HSE06 on r2SCAN geometries gives an O atom (bonded to 3 In and 1 Ga; 3.99 Å from the defect) at interstitial H (charge -1; as a hydroxyl; nearest metals Ga at 2.4 Å, In at 2.5 Å, In at 2.7 Å, In at 2.9 Å and In at 3.1 Å) in InGaZnO4 in the amorphous phase (remark: such values missed their lab check; a learned potential made the glass; metals trap two of the electrons, and in HSE06 such forms are almost never as stable as charge +1; includes a lasting rearrangement of the glass) a ¹⁷O C_Q of 2.64 MHz.